Calculated properties

We ran HISS on Er2TeS (space group R-3m) and found that its magnetic moment per atom is 1.51 μ_B/atom.
When NbPt2Al5 (space group I4/mmm) is calculated with DFT-PBEsol (remark: without LO-TO splitting), the maximum zone-center phonon frequency (no LO-TO splitting) is 350 cm^-1.
We ran DFT-r2SCAN on ScTi2AlO6 (space group R3) and found that its formation energy from the elements is -3.32 eV per atom.
We ran SOGGA11-X on Ga2BPAs2 (space group Imm2) and found that its calculated E_gap is 2.81 eV.